Relaxed structures from a DFT study of interstitial Ag at the Zn core of the 30° Shockley partial in ZnS (F-43m)

They can include metastable forms and reference structures, such as a clean host or a free molecule. Learned potentials proposed many of the starting structures, and made any amorphous part.

The defect in the dipole's cell (AgS288Zn288, charge +3), relaxed in r2SCAN:
577
Lattice="20.4859 -18.6917 0.9476 19.2474 18.6917 -1.1336 0 0 15.2456" pbc="T T T"
Zn 12.668 9.656 -0.468
Zn 25.894 9.754 -0.528
S 12.692 12.023 -0.471
S 25.892 12.07 -0.491
S 21.547 5.827 -0.364
Zn 17.11 6.571 -0.366
Zn 23.726 6.631 -0.424
S 17.1 8.912 -0.402
S 23.709 8.951 -0.444
Zn 19.303 9.697 -0.396
S 19.317 12.036 -0.379
Zn 14.916 12.743 -0.396
Zn 21.521 12.832 -0.407
Zn 21.605 3.502 -0.278
S 21.563 15.167 -0.343
Zn 17.223 15.937 -0.307
S 24.006 -0.407 -0.078
Zn 19.609 0.383 -0.075
Zn 26.125 0.441 -0.116
S 11.012 -0.566 0.008
S 17.438 -0.406 -0.035
Zn 13.095 0.373 -0.039
S 21.997 -3.507 0.096
Zn 17.572 -2.733 0.115
Zn 24.185 -2.742 0.113
S 15.393 -3.522 0.213
S 28.673 -3.479 0.211
Zn 28.713 -5.875 0.301
Zn 15.447 -5.847 0.271
S 13.264 -6.65 0.409
Zn 11.039 -2.83 0.379
Zn 8.845 -5.865 0.545
Zn 30.847 -2.855 0.516
S 35.471 -3.573 0.623
S 8.84 -3.55 0.611
Zn 4.517 -2.718 0.738
Ag 33.294 -1.71 0.703
Zn 9.036 0.393 0.743
S 37.797 -0.416 0.751
S 31.078 -0.347 0.782
Zn 35.665 0.432 0.808
S 4.613 -0.382 0.86
Zn 2.441 0.41 0.914
S 35.753 2.734 0.983
S 9.313 2.695 1.143
Zn 4.825 3.525 1.076
Zn 31.462 3.616 1.115
S 31.444 5.904 1.183
Zn 7.105 6.614 1.222
Zn 29.155 0.688 1.353
S 29.242 2.912 1.358
Zn 11.569 3.391 1.425
S 11.556 5.759 1.399
Zn 27.013 6.691 1.355
S 13.775 8.896 1.448
S 27.009 8.995 1.367
Zn 24.809 12.859 1.426
S 18.234 5.81 1.546
S 24.848 5.856 1.479
Zn 13.767 6.54 1.489
Zn 20.426 6.598 1.539
S 20.41 8.93 1.508
Zn 15.988 9.659 1.501
Zn 22.603 9.728 1.467
S 16.015 12.014 1.515
S 22.613 12.058 1.491
Zn 18.229 12.801 1.532
S 16.101 2.696 1.602
S 22.729 2.715 1.636
Zn 18.297 3.476 1.632
Zn 24.876 3.543 1.557
S 18.275 15.146 1.596
Zn 20.491 15.954 1.572
S 20.73 -0.407 1.837
S 27.277 -0.395 1.835
Zn 16.299 0.374 1.849
Zn 22.889 0.394 1.817
S 14.115 -0.415 1.934
S 23.088 -15.949 2.015
S 18.688 -3.515 2.022
S 25.336 -3.494 2.042
Zn 20.872 -2.737 1.993
Zn 18.727 -15.162 2.054
S 18.765 -12.839 2.128
S 25.371 -12.829 2.103
Zn 20.974 -12.052 2.095
S 20.984 -9.719 2.121
Zn 23.188 -8.947 2.12
S 23.178 -6.605 2.092
Zn 18.751 -5.844 2.101
Zn 25.377 -5.848 2.127
Zn 27.532 -2.757 2.107
Zn 14.275 -2.741 2.108
Zn 14.412 -12.043 2.215
S 27.615 -9.726 2.178
Zn 16.59 -8.946 2.175
S 16.56 -6.624 2.168
S 29.844 -6.617 2.226
S 14.395 -9.736 2.262
Zn 29.831 -8.992 2.274
Zn 12.145 -5.858 2.309
S 12.098 -3.533 2.319
Zn 9.966 -8.938 2.393
S 9.948 -6.626 2.441
Zn 32.071 -5.931 2.378
S 32.106 -3.536 2.449
Zn 7.804 -2.728 2.544
S 5.597 -3.505 2.627
Zn 34.476 -2.89 2.684
S 7.94 -0.39 2.654
S 34.503 -0.416 2.73
Zn 38.904 0.4 2.671
S 1.336 -0.399 2.806
Zn 5.755 0.411 2.751
Zn 32.334 0.47 2.779
Zn 34.704 3.538 2.907
S 5.939 2.741 2.974
S 32.485 2.758 3.005
Zn 8.178 3.489 3.036
S 8.214 5.833 3.129
Zn 30.343 6.682 3.105
S 10.454 8.918 3.245
Zn 28.098 3.66 3.285
S 28.134 5.94 3.255
Zn 10.443 6.553 3.287
Zn 12.668 9.664 3.347
Zn 25.894 9.753 3.283
S 12.693 12.03 3.347
S 25.89 12.068 3.321
S 12.735 2.648 3.389
S 14.899 5.788 3.406
S 21.548 5.827 3.446
Zn 17.105 6.564 3.445
Zn 23.726 6.631 3.387
S 17.099 8.906 3.409
S 23.709 8.951 3.367
Zn 19.301 9.694 3.415
S 19.319 12.034 3.432
Zn 14.925 12.73 3.437
Zn 21.522 12.833 3.403
S 19.432 2.706 3.549
S 25.998 2.747 3.471
Zn 14.946 3.446 3.485
Zn 21.607 3.502 3.533
S 21.566 15.168 3.466
Zn 17.244 15.935 3.524
S 17.443 -0.41 3.747
S 24.006 -0.405 3.744
Zn 19.612 0.382 3.724
Zn 26.126 0.445 3.721
Zn 13.013 0.356 3.845
Zn 22.003 -15.164 3.925
S 21.997 -3.506 3.912
Zn 17.57 -2.737 3.919
Zn 24.185 -2.741 3.933
S 19.787 -15.964 3.954
S 22.063 -12.831 3.996
Zn 24.274 -12.051 4.007
Zn 17.686 -12.05 4.044
S 24.301 -9.709 4.028
Zn 19.883 -8.946 4.03
S 19.86 -6.614 4.01
S 26.521 -6.589 4.04
Zn 22.055 -5.844 3.994
S 15.391 -3.527 4.005
S 28.748 -3.446 4.027
S 15.48 -12.842 4.114
S 17.682 -9.727 4.078
Zn 26.51 -8.948 4.077
Zn 15.449 -5.851 4.074
Zn 28.73 -5.837 4.118
Zn 13.287 -8.963 4.171
S 13.265 -6.653 4.186
S 11.076 -9.707 4.284
Zn 11.029 -2.832 4.282
Zn 8.844 -5.87 4.364
S 8.833 -3.555 4.439
Zn 30.974 -2.769 4.363
S 35.511 -3.601 4.531
Zn 4.519 -2.714 4.544
S 11.022 -0.556 4.583
S 4.622 -0.378 4.64
S 31.171 -0.398 4.624
S 37.796 -0.418 4.569
Zn 8.946 0.413 4.627
Zn 2.448 0.411 4.71
Zn 35.652 0.409 4.676
S 35.756 2.723 4.8
Zn 4.83 3.525 4.879
Zn 31.461 3.617 4.936
S 9.291 2.713 4.96
S 31.443 5.906 4.996
Zn 7.109 6.613 5.032
Zn 29.24 0.638 5.134
S 29.252 2.878 5.163
Zn 11.557 3.39 5.244
S 11.553 5.758 5.212
Zn 27.009 6.69 5.173
S 27.004 8.992 5.181
Zn 24.804 12.853 5.237
S 24.845 5.855 5.292
Zn 13.764 6.54 5.299
Zn 20.429 6.599 5.349
S 13.775 8.895 5.259
S 20.411 8.93 5.318
Zn 15.991 9.652 5.317
Zn 22.604 9.726 5.278
S 16.025 12 5.339
S 22.61 12.054 5.302
Zn 18.233 12.799 5.345
S 16.114 2.699 5.411
S 22.725 2.715 5.449
Zn 18.304 3.482 5.441
Zn 24.873 3.543 5.372
S 18.237 5.812 5.356
S 18.295 15.142 5.419
Zn 20.504 15.956 5.388
S 27.318 -0.385 5.641
Zn 22.879 0.393 5.633
S 14.228 -0.432 5.725
S 20.716 -0.404 5.651
Zn 16.371 0.38 5.651
S 23.093 -15.949 5.823
S 18.68 -3.51 5.835
S 25.353 -3.488 5.849
Zn 20.865 -2.734 5.805
Zn 18.724 -15.166 5.87
S 18.767 -12.842 5.94
S 25.374 -12.828 5.91
Zn 20.974 -12.052 5.907
S 20.988 -9.719 5.933
Zn 23.191 -8.944 5.932
S 23.185 -6.602 5.903
Zn 18.745 -5.84 5.913
Zn 25.385 -5.842 5.936
Zn 14.298 -2.756 5.92
Zn 27.556 -2.752 5.898
Zn 14.408 -12.031 6.03
S 27.619 -9.725 5.988
Zn 16.585 -8.941 5.988
S 16.552 -6.618 5.981
S 29.85 -6.611 6.037
S 14.386 -9.722 6.075
Zn 29.833 -8.983 6.085
Zn 12.169 -5.94 6.117
S 12.164 -3.645 6.125
Zn 9.961 -8.95 6.205
Zn 32.072 -5.893 6.197
S 9.95 -6.642 6.252
S 32.115 -3.524 6.253
S 5.58 -3.513 6.438
Zn 34.344 -2.773 6.382
Zn 7.775 -2.719 6.357
S 7.816 -0.387 6.488
S 34.482 -0.429 6.512
Zn 38.915 0.392 6.485
S 1.355 -0.396 6.615
Zn 5.673 0.427 6.574
Zn 32.353 0.437 6.555
Zn 34.698 3.534 6.717
S 32.485 2.74 6.814
S 5.924 2.752 6.79
Zn 8.169 3.49 6.859
S 8.212 5.834 6.946
Zn 30.342 6.68 6.919
Zn 28.109 3.643 7.084
S 28.137 5.927 7.063
Zn 10.441 6.555 7.099
S 10.455 8.92 7.055
Zn 25.894 9.756 7.097
S 25.892 12.071 7.132
S 12.759 2.666 7.193
S 14.905 5.797 7.216
Zn 23.725 6.632 7.2
S 17.106 8.902 7.223
S 23.708 8.952 7.18
Zn 12.669 9.67 7.156
Zn 19.306 9.693 7.227
S 12.695 12.031 7.154
S 19.325 12.031 7.245
Zn 14.916 12.779 7.23
Zn 21.525 12.831 7.216
S 26.002 2.745 7.279
Zn 14.961 3.46 7.291
Zn 21.604 3.503 7.346
S 21.546 5.828 7.259
Zn 17.112 6.564 7.257
S 21.574 15.165 7.281
Zn 17.199 15.933 7.317
S 19.43 2.707 7.364
S 24.017 -0.404 7.548
Zn 19.608 0.384 7.549
Zn 26.142 0.442 7.519
S 11.011 -0.566 7.63
S 17.437 -0.406 7.589
Zn 13.095 0.373 7.583
Zn 22.006 -15.166 7.735
S 22.003 -3.505 7.718
Zn 17.571 -2.733 7.738
Zn 24.193 -2.74 7.736
S 19.792 -15.969 7.766
S 22.065 -12.833 7.808
Zn 24.277 -12.054 7.818
S 24.302 -9.711 7.839
Zn 19.884 -8.946 7.84
S 19.862 -6.614 7.817
Zn 22.058 -5.842 7.802
S 15.392 -3.522 7.836
S 28.749 -3.446 7.836
S 15.479 -12.845 7.922
Zn 17.685 -12.052 7.854
S 17.683 -9.728 7.885
Zn 26.511 -8.947 7.886
S 26.523 -6.589 7.851
Zn 15.447 -5.847 7.894
Zn 28.732 -5.833 7.925
Zn 13.285 -8.961 7.998
S 13.264 -6.65 8.032
Zn 11.039 -2.83 8.002
S 11.076 -9.709 8.099
Zn 8.845 -5.865 8.168
S 35.462 -3.56 8.249
S 8.84 -3.549 8.234
Zn 30.982 -2.778 8.156
Zn 4.525 -2.717 8.361
S 31.175 -0.401 8.426
S 37.788 -0.417 8.373
Zn 9.036 0.394 8.365
Zn 35.623 0.387 8.418
S 4.618 -0.382 8.482
Zn 2.446 0.411 8.536
S 35.753 2.71 8.605
Zn 4.826 3.527 8.698
Zn 31.464 3.606 8.737
S 9.313 2.696 8.765
S 31.444 5.897 8.806
Zn 7.106 6.618 8.844
Zn 29.245 0.63 8.938
S 29.253 2.872 8.973
Zn 11.569 3.392 9.047
S 11.556 5.759 9.021
Zn 27.014 6.688 8.979
S 27.009 8.992 8.991
Zn 24.81 12.859 9.05
S 24.848 5.856 9.102
Zn 13.767 6.54 9.11
S 13.776 8.895 9.068
S 20.411 8.929 9.133
Zn 15.989 9.658 9.12
Zn 22.604 9.728 9.091
S 16.022 12.006 9.126
S 22.615 12.057 9.116
S 16.101 2.695 9.225
Zn 24.878 3.543 9.179
S 18.234 5.807 9.171
Zn 20.426 6.597 9.163
Zn 18.23 12.799 9.15
S 18.288 15.142 9.206
Zn 20.496 15.953 9.19
S 22.729 2.715 9.259
Zn 18.296 3.475 9.256
Zn 22.892 0.395 9.437
S 20.732 -0.406 9.459
S 27.319 -0.386 9.451
Zn 16.297 0.373 9.472
S 23.091 -15.949 9.637
S 18.689 -3.514 9.644
Zn 20.872 -2.736 9.613
S 14.114 -0.416 9.557
Zn 18.717 -15.171 9.676
S 25.373 -12.827 9.725
Zn 20.972 -12.053 9.717
S 20.986 -9.72 9.744
Zn 23.19 -8.945 9.742
S 23.183 -6.602 9.713
Zn 18.751 -5.843 9.723
Zn 25.384 -5.843 9.744
S 25.351 -3.489 9.66
Zn 27.555 -2.751 9.699
Zn 14.274 -2.741 9.731
S 18.765 -12.845 9.75
Zn 14.408 -12.042 9.839
S 27.618 -9.722 9.8
Zn 16.589 -8.946 9.798
S 16.56 -6.624 9.791
S 29.85 -6.61 9.847
S 14.393 -9.736 9.885
Zn 29.834 -8.982 9.894
Zn 12.144 -5.858 9.932
S 12.098 -3.533 9.942
Zn 9.965 -8.938 10.015
Zn 32.073 -5.894 9.999
S 9.948 -6.626 10.064
S 32.116 -3.525 10.061
Zn 34.35 -2.777 10.127
Zn 7.806 -2.727 10.168
S 5.6 -3.505 10.252
S 7.942 -0.39 10.277
S 34.483 -0.43 10.303
Zn 32.352 0.435 10.341
Zn 38.907 0.394 10.279
S 1.341 -0.4 10.425
Zn 5.756 0.411 10.374
Zn 34.698 3.534 10.514
S 5.94 2.742 10.597
S 32.486 2.737 10.625
Zn 8.179 3.489 10.659
Zn 30.341 6.68 10.723
S 8.215 5.833 10.751
Zn 28.11 3.64 10.89
S 28.137 5.925 10.873
Zn 10.443 6.553 10.908
S 10.454 8.918 10.865
Zn 25.894 9.753 10.905
S 25.89 12.068 10.945
S 12.735 2.648 11.012
S 14.899 5.788 11.028
Zn 23.726 6.63 11.01
S 17.099 8.906 11.032
S 23.709 8.951 10.991
Zn 12.668 9.664 10.964
Zn 19.301 9.695 11.038
S 12.694 12.027 10.961
Zn 14.922 12.745 11.026
Zn 21.521 12.833 11.026
S 26.002 2.745 11.09
Zn 14.946 3.446 11.108
S 21.547 5.827 11.07
Zn 17.105 6.565 11.068
S 19.319 12.034 11.055
S 21.565 15.168 11.089
Zn 17.233 15.933 11.115
S 19.432 2.706 11.173
Zn 21.606 3.502 11.155
Zn 19.612 0.382 11.345
Zn 26.139 0.442 11.323
S 17.443 -0.41 11.37
S 24.015 -0.404 11.36
Zn 22.003 -15.165 11.546
S 21.998 -3.506 11.531
Zn 17.57 -2.737 11.541
Zn 24.186 -2.741 11.542
Zn 13.013 0.356 11.468
S 19.79 -15.968 11.573
S 22.063 -12.832 11.619
Zn 24.274 -12.051 11.629
S 19.86 -6.615 11.631
Zn 22.055 -5.844 11.613
S 15.391 -3.527 11.627
S 28.745 -3.447 11.645
S 15.478 -12.845 11.734
Zn 17.684 -12.053 11.663
S 17.682 -9.729 11.699
S 24.3 -9.709 11.65
Zn 19.882 -8.946 11.651
Zn 26.51 -8.949 11.698
S 26.52 -6.59 11.662
Zn 15.448 -5.851 11.697
Zn 28.728 -5.836 11.731
Zn 13.285 -8.964 11.793
S 13.264 -6.653 11.809
S 11.075 -9.709 11.906
Zn 11.029 -2.833 11.906
Zn 30.976 -2.78 11.948
Zn 8.843 -5.87 11.987
S 35.496 -3.584 11.991
S 8.833 -3.556 12.064
Zn 35.664 0.414 12.144
Zn 4.519 -2.714 12.168
S 11.022 -0.556 12.208
S 31.169 -0.401 12.223
S 37.803 -0.42 12.183
S 4.623 -0.378 12.263
Zn 2.447 0.41 12.33
Zn 8.946 0.413 12.25
S 35.757 2.718 12.408
Zn 4.829 3.523 12.502
Zn 31.46 3.618 12.538
S 9.291 2.713 12.583
S 31.443 5.906 12.616
Zn 7.108 6.609 12.653
Zn 29.239 0.631 12.75
S 29.253 2.874 12.786
S 11.553 5.758 12.834
Zn 27.01 6.686 12.787
S 27.005 8.989 12.801
Zn 11.557 3.39 12.867
S 24.846 5.854 12.913
Zn 13.765 6.539 12.921
S 13.775 8.896 12.879
S 20.41 8.931 12.943
Zn 15.988 9.66 12.933
Zn 22.603 9.726 12.902
S 16.016 12.014 12.943
S 22.608 12.055 12.926
Zn 24.803 12.853 12.86
S 16.114 2.7 13.034
Zn 24.874 3.541 12.989
S 18.236 5.815 12.981
Zn 20.429 6.6 12.973
Zn 18.23 12.802 12.963
S 18.279 15.147 13.026
Zn 20.496 15.957 13.004
S 22.726 2.713 13.07
Zn 18.304 3.484 13.064
Zn 22.879 0.392 13.246
S 14.228 -0.432 13.348
S 20.716 -0.405 13.271
S 27.314 -0.384 13.261
Zn 16.371 0.38 13.274
S 23.092 -15.95 13.445
Zn 20.866 -2.735 13.425
Zn 18.724 -15.167 13.485
S 25.373 -12.83 13.532
Zn 20.973 -12.054 13.528
S 23.179 -6.605 13.525
Zn 18.745 -5.841 13.535
S 18.68 -3.51 13.456
S 25.337 -3.493 13.468
Zn 14.299 -2.756 13.543
Zn 27.529 -2.747 13.486
S 18.766 -12.844 13.561
Zn 14.407 -12.032 13.648
S 20.985 -9.721 13.555
S 27.616 -9.729 13.611
Zn 16.585 -8.942 13.609
Zn 23.188 -8.947 13.553
S 16.552 -6.619 13.603
Zn 25.378 -5.848 13.554
S 14.385 -9.723 13.697
Zn 29.831 -8.993 13.704
S 29.843 -6.618 13.657
Zn 12.169 -5.941 13.74
S 12.164 -3.646 13.748
Zn 9.961 -8.951 13.827
Zn 32.068 -5.925 13.808
Zn 34.429 -2.864 13.841
S 9.95 -6.642 13.875
S 32.106 -3.54 13.863
Zn 7.773 -2.719 13.981
S 5.578 -3.513 14.063
S 7.814 -0.387 14.112
S 34.511 -0.392 14.079
Zn 38.914 0.399 14.097
Zn 32.331 0.485 14.095
S 1.351 -0.396 14.237
Zn 5.671 0.426 14.198
Zn 34.705 3.535 14.323
S 5.922 2.751 14.413
S 32.486 2.758 14.433
Zn 8.168 3.488 14.482
Zn 30.342 6.682 14.538
S 8.211 5.832 14.569
Zn 28.102 3.651 14.694
S 28.136 5.933 14.683
Zn 10.44 6.551 14.722
S 10.452 8.916 14.678
S 12.759 2.667 14.816
S 14.905 5.8 14.839
S 26 2.745 14.901
Zn 14.962 3.461 14.914
S 19.43 2.707 14.986
S 19.789 -15.965 15.386
Zn 22.006 -15.167 15.357
S 22.062 -12.835 15.43
Zn 24.274 -12.059 15.44
S 19.859 -6.615 15.44
Zn 22.055 -5.845 15.425
S 15.48 -12.845 15.541
Zn 17.686 -12.051 15.473
S 17.682 -9.728 15.507
S 24.296 -9.716 15.462
Zn 26.504 -8.96 15.509
Zn 19.883 -8.946 15.462
S 26.505 -6.602 15.474
Zn 13.286 -8.961 15.621
S 11.076 -9.708 15.721
